[r²SCAN] monoclinic ZrO2, Ta–Cl complex (Ta_Zr–Cl_O), charge state -2, at the O site coordinated by 3 Zr at 2.05–2.16 Å: q_Bader(O) averaged over 2 atoms 2.1 Å from the defect center = -1.27 e, Q_O (Bader, single atom at r = 2.4 Å from the defect centre) = -1.37 e, Q_O (Bader, single atom at r = 2.6 Å from the defect centre) = -1.31 e, Q_O (Bader, single atom at r = 2.8 Å from the defect centre) = -1.36 e, Q_Zr (Bader, single atom at r = 2.9 Å from the defect centre) = 2.59 e, Q_O (Bader, single atom at r = 3.3 Å from the defect centre) = -1.36 e
[r²SCAN] ZrHfO4 in Pc, monoclinic, Si–Mg complex (Si_Hf–Mg_Hf), polar orthorhombic phase, alternating Hf/Zr (001) layers, charge state -2: Q_O (Bader, single atom at r = 4.0 Å from the defect centre) = -1.38 e, Q_O (Bader, single atom at r = 4.4 Å from the defect centre) = -1.35 e
[r2SCAN on r2SCAN+rVV10 geometries] pristine Pt(111), O atom (bonded to O, and to Pt of the surface) of intact adsorbed O2, adsorbed at a surface density of 0.94 × 10¹⁴ per cm²: initial-state Bader charge of O (no core hole) = -0.31 e, final-state Bader charge of O, including the core-hole charge = -0.26 e, Bader electrons gained by the adsorbate upon core-hole creation (overestimates the charge transfer) = 0.86
[r²SCAN] low quartz (SiO2), interstitial Ir (Ir_i), charge +3, atom: O with 2 Si at 1.71 to 1.72 Å and 1 Ir at 2.14 Å, 2.1 Å from the defect: ground-state partial charge on oxygen from Bader analysis = -1.45 e, shift in the QTAIM atomic charge of O from its value in the defect-free crystal = 0.17 e
[r2SCAN on r2SCAN+rVV10 geometries] clean p(2×2)-reconstructed Si0.5Ge0.5(100) surface with asymmetric dimers, O atom (bonded to Mo, and to Si of the surface) of intact adsorbed MoO2Cl2, adsorbed at a surface density of 0.82 × 10¹⁴ per cm² (remark: one random arrangement of the alloy; at best metastable, as a reacted form is lower; less sure, as electrons probably drifted into a level that the hole pulls down): final-state Bader charge of O, including the core-hole charge = -0.82 e, Bader electrons gained by the adsorbate upon core-hole creation (overestimates the charge transfer) = 0.47
[r²SCAN] hexagonal La2O3 in P-3m1, vacancy of O next to interstitial H, charge +1, on the O site with 6 La at 2.73 Å, atom: O with 4 La at 2.31 to 2.45 Å, 5.1 Å from the defect (remark: the H fills the vacancy): ground-state partial charge on oxygen from Bader analysis = -1.36 e, shift in the QTAIM atomic charge of O from its value in the defect-free crystal = 0.00 e
[r²SCAN] periclase (MgO), Ga–B complex (Ga_Mg–B_Mg), charge +2, atom: O with 1 B at 1.41 Å and 4 Mg at 2.18 to 2.24 Å, 1.4 Å from the defect: ground-state partial charge on oxygen from Bader analysis = -1.67 e, shift in the QTAIM atomic charge of O from its value in the defect-free crystal = 0.00 e
[r2SCAN on r2SCAN+rVV10 geometries] hydroxylated wurtzite ZnO(0001) (5.6 bridging OH/nm²), surface O atom (bonded to H and Zn, and to Al of the adsorbate; donating an H bond to O; 0.6 Å above the adsorbate-free surface's top heavy atom; one of 2 alike) beside reacted AlCl3 (split into AlCl2 (on O and Zn) and Cl (on Zn)), adsorbed at a surface density of 0.92 × 10¹⁴ per cm² (remark: the slab has an unscreened polarization field; other products may be lower): initial-state Bader charge of O (no core hole) = -1.48 e, final-state Bader charge of O, including the core-hole charge = -0.90 e, spread of the O 1s initial-state shifts across like atoms (highest minus lowest) = 0.12 eV